Compound	Space group	Theory	Result
CsNiO2	Cmcm	r²SCAN	crystallographic density D_x 4.39 g/cm3; energy relative to the most stable decomposition products 28 meV atom⁻¹; cohesion energy 4.05 eV atom⁻¹; DOS at E_F 0.26 per eV per atom
PdPtCuGa	I-4m2	r²SCAN	crystallographic density D_x 13.08 g/cm3; cohesion energy 4.65 eV atom⁻¹; DOS at E_F 0.22 per eV per atom
FeOsCl8	P2/c	r2SCAN+U+rVV10	crystallographic density D_x 3.65 g/cm3; energy relative to the most stable decomposition products 47 meV atom⁻¹
LiNi3Fe2O8	R-3m	r²SCAN	crystallographic density D_x 5.24 g/cm3; energy relative to the most stable decomposition products 33 meV atom⁻¹; cohesion energy 4.83 eV atom⁻¹
Rb2TiSiO5	Cm	r²SCAN	crystallographic density D_x 3.21 g/cm3; cohesion energy 5.57 eV atom⁻¹
FeTiNbO6	P42nm	r2SCAN+U	crystallographic density D_x 4.95 g/cm3; energy relative to the most stable decomposition products 23 meV atom⁻¹
NaMnFeO4	Cmc21	r2SCAN+U	crystallographic density D_x 4.73 g/cm3; energy relative to the most stable decomposition products 78 meV atom⁻¹
LaOsSi3	I4mm	GGA-PBE	crystallographic density D_x 7.44 g/cm3; energy relative to the most stable decomposition products -19 meV atom⁻¹; cohesion energy 5.90 eV atom⁻¹; DOS at E_F 0.40 per eV per atom
Sc2Pt2Al	P4/mbm	r²SCAN	crystallographic density D_x 9.24 g/cm3; cohesion energy 5.72 eV atom⁻¹; DOS at E_F 0.745 per eV per atom
CeCu2Al5	Immm	r²SCAN	crystallographic density D_x 4.84 g/cm3; energy relative to the most stable decomposition products -12 meV atom⁻¹; cohesion energy 4.11 eV atom⁻¹; DOS at E_F 0.32 per eV per atom
Zr4MoSiB2	I4/mcm	r²SCAN	crystallographic density D_x 6.55 g/cm3; energy relative to the most stable decomposition products 47 meV atom⁻¹; cohesion energy 6.37 eV atom⁻¹; DOS at E_F 0.67 per eV per atom
LiTlSr2O4	I4/mmm	r²SCAN	crystallographic density D_x 6.16 g/cm3